Computed values

Calculations on Bi at the Zr position in Sr₂ZrPbO₆ (space group P2₁/c) (1 in 4) with r2SCANh (remark: doubtful: the cell isn't fully relaxed) yield a computed widest gap near the Fermi level of 1.635 eV, a computed gap between filled and empty levels of 0.535 eV, a net spin moment of the cell of 1 μB and a largest spin moment on one atom of 0.148 μB. Calculations on Pb₂CdSeTe₂ (space group C2/m) with PBEsol (remark: without LO-TO splitting) yield a highest zone-center phonon frequency of 126 cm-1. With r2SCAN+rVV10, we obtain for the ZrNiSi (001) surface (space group P4/nmm) (12.7 Å film) a surface energy of 2.03 J/m2. With WC, we obtain for Ni at the vanadium position in MgVGaO₄ (space group Imma) (1 in 4) a density of states within about 0.4 eV of the Fermi level of 0.320 states/eV per atom, a spin polarisation near the Fermi level of 93.74 %, a net spin moment of the cell of 6.986 μB and a largest spin moment on one atom of 1.600 μB. Calculations on a (10-10) thin film of Ti₆SnSb₂ (about 12 Å thick (on the ordered crystal's own axes)) with LDA yield a computed band gap of 0.00 eV. With LDA, we obtain for Cl at the S position (site 2 of 7) in Pt₃SnSeS₇ (space group P1) (1 in 28) a computed widest gap near the Fermi level of 0.489 eV and a computed gap between filled and empty levels of 0.000 eV. Calculations on the Sc₇Co₂S₂ (010) surface (space group Imm2) (20.3 Å film) with PBEsol yield a surface energy of 1.98 J/m2. With vdW-DF3-opt1, we obtain for Pt substituting for Pd in PdCo3SiGe3 (space group Cm) (1 in 4) (remark: doubtful: it includes the strain energy of another functional's geometry) a substitution energy of -0.04 eV. With r2SCAN, we obtain for Al at the Co position in IrCo₂Ni (space group P4/mmm) (1 in 16) a lattice constant a of 3.609 Å, a lattice constant c of 3.655 Å, a mean distance from the doped site to its 12 nearest neighbours of 2.591 Å and a change in volume per atom of 0.429 %. Calculations on Ti substituting for W in TaWMo3N5 (space group P3m1) (1 in 4) with HSE06 yield a density of states within about 0.4 eV of the Fermi level of 0.374 states/eV per atom. With PBEsol, we obtain for F substituting for O (4-fold site) in Ba2CaMoO6 (space group C2/m) (1 in 18) a substitution energy of -0.82 eV. Calculations on the Ca₂Zn₂SiGe (11-20) surface (space group P-6m2) (6.3 Å film) with HSE06 (remark: doubtful: it includes the strain energy of another functional's geometry) yield a surface energy of 1.19 J/m2. With SevenNet-0 (machine-learned potential), we obtain for Hf3Co2Si2Ge (space group Cmc21) a formation energy of -0.80 eV/atom. Calculations on Hf at the Ag position in AgAlS₂ (space group P3m1) (1 in 9) with PET-OMat-S (machine-learned potential) yield a substitution energy of 0.06 eV. Calculations on Mg2MnNi3 (space group P63/mmc) with r2SCAN yield a volume of 13.5 Å³/atom. Calculations on Sc2Rh4ZnSn (space group R-3m) with r2SCAN yield a formation energy of -0.93 eV/atom.